Computed values

Compound & System & Functional & Remark & ¹⁷⁷Hf isotropic hyperfine parameter a_iso [MHz] & Dipolar ¹⁷⁷Hf hyperfine coupling constant T (A∥ = a_iso + 2T) [MHz] \\
\hline
monoclinic hafnium oxide & S–Mg defect pair (S_O–Mg_Hf), charge -1, spin 1/2, on the O site with 3 Hf at a mean 2.08 Å, about C1 symmetry, nucleus: Hf with 6 O at 2.04 to 2.23 Å and 1 S at 2.75 Å, 2.75 Å from the atom with the most spin & HSE06 & this charge is never the stable one; the isotropic part lacks core polarization & 29.9 & 5.80 \\